Computed values

According to r²SCAN+rVV10, a ferroelectric o-phase (Pca21) Hf0.5Zr0.5O2 (001) layer between two grounded W (110) contacts (thickness 8 cation planes, ordered alloy, bcc W electrodes strained onto the film, abrupt single-domain, P with respect to cubic fluorite, polarized bottom→top, an extra O atom sitting between cation planes 6 and 7 counted from the bottom, one per 79 Å², no net cell charge, planes counted from the interface the polarization points away from) (remark: not checked against measurements; the added atom left the layer that it was put in) has a layer-resolved density of states at E_F for cation layer 7 of 0.0073 per eV per cation and a layer-resolved density of states at E_F for cation layer 8 of 0.19 per eV per cation.